formula & case & method & remark & result \\
\hline
amorphous InGaZnO$_{4}$ & O atom (neighbours Zn at 1.85 Å (which has 3 O), Zn at 1.97 Å (5 O), In at 2.09 Å (5 O); 2.97 Å from the defect) at an O vacancy (charge +2; the missing O was bonded to 2 In, 1 Ga and 1 Zn; nearest metals Zn at 2.5 Å, In at 2.5 Å, Ga at 2.7 Å, In at 2.8 Å and Zn at 3.1 Å), broadened by 1 eV, energy scale aligned to the experimental peak of ZnO & LAK with a full core hole on r2SCAN geometries & not checked against measurements; a learned potential made the glass & peak absorption cross section at the oxygen K edge (1st peak out of 4) 1.01 Mb; oxygen K-edge photoabsorption cross section at peak 2 of 4 0.59 Mb; O K-edge NEXAFS cross section at the 3rd of 4 maxima 0.55 Mb; oxygen K-edge X-ray absorption cross section at peak 4 of 4 0.50 Mb \\
amorphous In$_{2}$O$_{3}$ & O atom (neighbours In at 2.10 Å (which has 5 O), In at 2.25 Å (6 O), In at 2.25 Å (6 O), In at 2.30 Å (6 O)), defect-free, melt-quenched sample 1, broadened by 1 eV, energy scale aligned to the experimental peak of ZnO & r2SCAN with half a core hole & not checked against measurements; a learned potential made the glass & peak absorption cross section at the oxygen K edge (1st peak out of 2) 1.08 Mb; oxygen K-edge photoabsorption cross section at peak 2 of 2 1.05 Mb \\
amorphous oxide with a metal composition of In:Ga:Zn = 1:1:4 & O atom (of a hydroxyl; neighbours Zn at 1.96 Å (which has 4 O), Zn at 2.01 Å (4 O), In at 2.36 Å (5 O); H at 0.980 Å; 0.98 Å from the defect) at interstitial H (charge +1; as a hydroxyl; nearest metals Zn at 2.3 Å, Zn at 2.4 Å, Zn at 2.5 Å, Zn at 2.6 Å and In at 2.7 Å), broadened by 1 eV, energy scale aligned to the experimental peak of ZnO & LAK with a full core hole on r2SCAN geometries & not checked against measurements; a learned potential made the glass & peak absorption cross section at the oxygen K edge (1st peak out of 2) 1.42 Mb; oxygen K-edge photoabsorption cross section at peak 2 of 2 0.43 Mb \\
amorphous oxide with a metal composition of In:Ga:Zn = 1:2:1 & O atom (neighbours Zn at 1.96 Å (which has 4 O), In at 2.10 Å (5 O), Ga at 2.14 Å (5 O), In at 2.16 Å (6 O)), defect-free, melt-quenched sample 2, broadened by 1 eV, energy scale aligned to the experimental peak of ZnO & r2SCAN with a full core hole & not checked against measurements; a learned potential made the glass & peak absorption cross section at the oxygen K edge (1st peak out of 2) 0.99 Mb; oxygen K-edge photoabsorption cross section at peak 2 of 2 0.88 Mb \\
amorphous oxide with a metal composition of In:Ga:Zn = 3:1:1 & O atom (of a hydroxyl; neighbours Zn at 1.97 Å (which has 4 O), In at 2.20 Å (6 O); H at 0.988 Å; 0.99 Å from the defect) at interstitial H (charge +1; as a hydroxyl; nearest metals Zn at 2.4 Å, In at 2.6 Å, Ga at 2.7 Å, In at 3.1 Å and In at 3.1 Å), broadened by 1 eV, energy scale aligned to the experimental peak of ZnO & r2SCAN with half a core hole & not checked against measurements; a learned potential made the glass & peak absorption cross section at the oxygen K edge (1st peak out of 3) 0.74 Mb; oxygen K-edge photoabsorption cross section at peak 2 of 3 1.17 Mb; O K-edge NEXAFS cross section at the 3rd of 3 maxima 1.35 Mb \\
amorphous oxide with a metal composition of In:Ga:Zn = 3:1:2 & O atom (neighbours Ga at 1.86 Å (which has 5 O), Zn at 1.94 Å (4 O), Ga at 2.00 Å (5 O), Zn at 2.08 Å (4 O)), defect-free, melt-quenched sample 2, broadened by 1 eV, energy scale aligned to the experimental peak of ZnO & r2SCAN with a full core hole & not checked against measurements; a learned potential made the glass & peak absorption cross section at the oxygen K edge (1st peak out of 3) 1.25 Mb; oxygen K-edge photoabsorption cross section at peak 2 of 3 0.74 Mb; O K-edge NEXAFS cross section at the 3rd of 3 maxima 0.49 Mb \\
amorphous indium gallium oxide with an atomic In:Ga ratio of 1:1 & O atom (neighbours Ga at 1.83 Å (which has 5 O), In at 2.09 Å (6 O), In at 2.24 Å (6 O)), defect-free, melt-quenched sample 4, broadened by 1 eV, energy scale aligned to the experimental peak of ZnO & LAK with a full core hole on r2SCAN geometries & not checked against measurements; a learned potential made the glass & peak absorption cross section at the oxygen K edge (1st peak out of 3) 0.92 Mb; oxygen K-edge photoabsorption cross section at peak 2 of 3 0.85 Mb; O K-edge NEXAFS cross section at the 3rd of 3 maxima 0.37 Mb \\
amorphous oxide with a metal composition of In:Ga:Zn = 2:1:1 & O atom (neighbours Zn at 1.94 Å (which has 4 O), In at 2.07 Å (5 O), In at 2.19 Å (6 O), Ga at 2.32 Å (5 O)), defect-free, melt-quenched sample 1, broadened by 1 eV, energy scale aligned to the experimental peak of ZnO & r2SCAN with half a core hole & not checked against measurements; a learned potential made the glass & peak absorption cross section at the oxygen K edge (1st peak out of 3) 0.97 Mb; oxygen K-edge photoabsorption cross section at peak 2 of 3 0.88 Mb; O K-edge NEXAFS cross section at the 3rd of 3 maxima 0.85 Mb \\
amorphous In-Ga-Zn oxide (In:Ga:Zn = 4:2:3) & O atom (neighbours In at 2.08 Å (which has 4 O), In at 2.09 Å (5 O), In at 2.21 Å (6 O); 2.28 Å from the defect) at an O vacancy (charge +2; the missing O was bonded to 4 In; nearest metals In at 2.3 Å, In at 2.3 Å, In at 2.6 Å, In at 2.6 Å and In at 3.3 Å), 1 eV broadening, energy scale calibrated to ZnO's measured peak & r2SCAN with half a core hole & not checked against measurements; a learned potential made the glass & peak absorption cross section at the oxygen K edge (1st peak out of 2) 1.20 Mb; oxygen K-edge photoabsorption cross section at peak 2 of 2 0.65 Mb \\
amorphous oxide with a metal composition of In:Ga:Zn = 5:1:3 & O atom (neighbours Zn at 1.92 Å (which has 4 O), Ga at 1.94 Å (5 O), In at 2.19 Å (5 O), In at 2.35 Å (6 O); 3.21 Å from the defect) at an O vacancy (charge +2; the missing O was bonded to 1 Ga and 2 Zn; nearest metals Zn at 2.4 Å, Ga at 2.5 Å, Zn at 2.7 Å, Zn at 3.0 Å and Zn at 3.4 Å), broadened by 1 eV, energy scale aligned to the experimental peak of ZnO & r2SCAN with a full core hole & not checked against measurements; a learned potential made the glass; includes a lasting rearrangement of the glass & peak absorption cross section at the oxygen K edge (1st peak out of 3) 1.00 Mb; oxygen K-edge photoabsorption cross section at peak 2 of 3 0.76 Mb; O K-edge NEXAFS cross section at the 3rd of 3 maxima 0.76 Mb \\
amorphous oxide with a metal composition of In:Ga:Zn = 1:3:6 & O atom (of a hydroxyl; neighbours Zn at 2.04 Å (which has 5 O), Zn at 2.09 Å (4 O), In at 2.15 Å (6 O); H at 1.028 Å; 1.03 Å from the defect) at interstitial H (charge +1; as a hydroxyl; nearest metals Zn at 2.5 Å, Zn at 2.7 Å, In at 2.7 Å, Zn at 2.7 Å and Ga at 2.8 Å), broadened by 1 eV, energy scale aligned to the experimental peak of ZnO & LAK with a full core hole on r2SCAN geometries & not checked against measurements; a learned potential made the glass; includes a lasting rearrangement of the glass & O K-edge XANES peak cross-section (only peak) 1.65 Mb \\
amorphous oxide with a metal composition of In:Ga:Zn = 2:2:1 & O atom (neighbours Ga at 1.88 Å (which has 5 O), In at 2.09 Å (5 O), In at 2.23 Å (6 O)), defect-free, melt-quenched sample 1, broadened by 1 eV, energy scale aligned to the experimental peak of ZnO & r2SCAN with a full core hole & not checked against measurements; a learned potential made the glass & peak absorption cross section at the oxygen K edge (1st peak out of 2) 0.91 Mb; oxygen K-edge photoabsorption cross section at peak 2 of 2 0.83 Mb \\
amorphous oxide with a metal composition of In:Ga:Zn = 2:1:2 & O atom (neighbours Zn at 1.95 Å (which has 4 O), In at 2.08 Å (5 O), Ga at 2.15 Å (5 O), Zn at 2.18 Å (5 O)), defect-free, melt-quenched sample 2, broadened by 1 eV, energy scale aligned to the experimental peak of ZnO & r2SCAN with half a core hole & not checked against measurements; a learned potential made the glass & peak absorption cross section at the oxygen K edge (1st peak out of 4) 0.83 Mb; oxygen K-edge photoabsorption cross section at peak 2 of 4 0.92 Mb; O K-edge NEXAFS cross section at the 3rd of 4 maxima 0.96 Mb; oxygen K-edge X-ray absorption cross section at peak 4 of 4 0.46 Mb \\
amorphous indium zinc oxide with an atomic In:Zn ratio of 1:1 & O atom (neighbours Zn at 1.99 Å (which has 3 O), In at 2.08 Å (5 O), In at 2.11 Å (5 O), Zn at 2.42 Å (4 O); 2.39 Å from the defect) at an O vacancy (charge 0; the missing O was bonded to 1 In and 3 Zn; nearest metals Zn at 1.5 Å, Zn at 1.7 Å, Zn at 1.7 Å, Zn at 2.7 Å and In at 3.0 Å), broadened by 1 eV, energy scale aligned to the experimental peak of ZnO & r2SCAN with half a core hole & not checked against measurements; a learned potential made the glass; it may ionize in a larger cell; includes a lasting rearrangement of the glass & peak absorption cross section at the oxygen K edge (1st peak out of 2) 0.96 Mb; oxygen K-edge photoabsorption cross section at peak 2 of 2 0.62 Mb \\
amorphous oxide with a metal composition of In:Ga:Zn = 10:1:1 & O atom (neighbours Ga at 1.87 Å (which has 4 O), In at 2.11 Å (4 O), In at 2.15 Å (5 O); 2.5 Å from the defect) at an O vacancy (charge 0; the missing O was bonded to 3 In; nearest metals In at 1.8 Å, In at 2.3 Å, In at 2.3 Å, In at 3.1 Å and In at 3.6 Å), broadened by 1 eV, energy scale aligned to the experimental peak of ZnO & r2SCAN with half a core hole & not checked against measurements; a learned potential made the glass; it may ionize in a larger cell & peak absorption cross section at the oxygen K edge (1st peak out of 3) 0.88 Mb; oxygen K-edge photoabsorption cross section at peak 2 of 3 1.09 Mb; O K-edge NEXAFS cross section at the 3rd of 3 maxima 0.41 Mb \\
amorphous oxide with a metal composition of In:Ga:Zn = 4:1:1 & O atom (neighbours In at 2.08 Å (which has 5 O), In at 2.16 Å (6 O), In at 2.17 Å (6 O), In at 2.50 Å (6 O)), defect-free, melt-quenched sample 2, broadened by 1 eV, energy scale aligned to the experimental peak of ZnO & r2SCAN with half a core hole & not checked against measurements; a learned potential made the glass & peak absorption cross section at the oxygen K edge (1st peak out of 2) 1.06 Mb; oxygen K-edge photoabsorption cross section at peak 2 of 2 0.86 Mb \\
amorphous indium zinc oxide with an atomic In:Zn ratio of 1:3 & O atom (neighbours Zn at 1.92 Å (which has 4 O), In at 2.09 Å (6 O), In at 2.15 Å (5 O)), defect-free, melt-quenched sample 1, broadened by 1 eV, energy scale aligned to the experimental peak of ZnO & r2SCAN with a full core hole & not checked against measurements; a learned potential made the glass & peak absorption cross section at the oxygen K edge (1st peak out of 3) 0.86 Mb; oxygen K-edge photoabsorption cross section at peak 2 of 3 0.74 Mb; O K-edge NEXAFS cross section at the 3rd of 3 maxima 0.89 Mb \\
amorphous oxide with a metal composition of In:Ga:Zn = 5:1:6 & O atom (of a hydroxyl; neighbours Zn at 2.06 Å (which has 4 O), Zn at 2.11 Å (4 O), In at 2.25 Å (6 O); H at 1.001 Å; 1.0 Å from the defect) at interstitial H (charge +1; as a hydroxyl; nearest metals Zn at 2.4 Å, Zn at 2.5 Å, In at 2.5 Å, Zn at 2.5 Å and Ga at 2.6 Å), broadened by 1 eV, energy scale aligned to the experimental peak of ZnO & r2SCAN with half a core hole & not checked against measurements; a learned potential made the glass & peak absorption cross section at the oxygen K edge (1st peak out of 2) 0.83 Mb; oxygen K-edge photoabsorption cross section at peak 2 of 2 1.39 Mb \\
amorphous Ga$_{2}$O$_{3}$ & O atom (neighbours Ga at 1.97 Å (which has 4 O), Ga at 2.00 Å (5 O), Ga at 2.03 Å (5 O), Ga at 2.24 Å (5 O)), defect-free, melt-quenched sample 2, broadened by 1 eV, energy scale aligned to the experimental peak of ZnO & r2SCAN with half a core hole & not checked against measurements; a learned potential made the glass & peak absorption cross section at the oxygen K edge (1st peak out of 3) 1.55 Mb; oxygen K-edge photoabsorption cross section at peak 2 of 3 0.78 Mb; O K-edge NEXAFS cross section at the 3rd of 3 maxima 0.99 Mb \\
amorphous oxide with a metal composition of In:Ga:Zn = 1:3:2 & O atom (neighbours Ga at 1.81 Å (which has 3 O), Ga at 1.90 Å (4 O), Zn at 2.09 Å (4 O); 2.7 Å from the defect) at an O vacancy (charge +2; the missing O was bonded to 2 Ga and 1 Zn; nearest metals Ga at 2.3 Å, Zn at 2.7 Å, Ga at 3.2 Å, Ga at 3.4 Å and Zn at 3.5 Å), broadened by 1 eV, energy scale aligned to the experimental peak of ZnO & r2SCAN with a full core hole & not checked against measurements; a learned potential made the glass & peak absorption cross section at the oxygen K edge (1st peak out of 3) 1.10 Mb; oxygen K-edge photoabsorption cross section at peak 2 of 3 0.81 Mb; O K-edge NEXAFS cross section at the 3rd of 3 maxima 0.38 Mb \\
amorphous indium gallium oxide with an atomic In:Ga ratio of 3:1 & O atom (neighbours In at 2.04 Å (which has 6 O), In at 2.07 Å (6 O), In at 2.12 Å (6 O)), defect-free, melt-quenched sample 3, broadened by 1 eV, energy scale aligned to the experimental peak of ZnO & r2SCAN with a full core hole & not checked against measurements; a learned potential made the glass & peak absorption cross section at the oxygen K edge (1st peak out of 4) 0.96 Mb; oxygen K-edge photoabsorption cross section at peak 2 of 4 0.57 Mb; O K-edge NEXAFS cross section at the 3rd of 4 maxima 0.67 Mb; oxygen K-edge X-ray absorption cross section at peak 4 of 4 0.74 Mb \\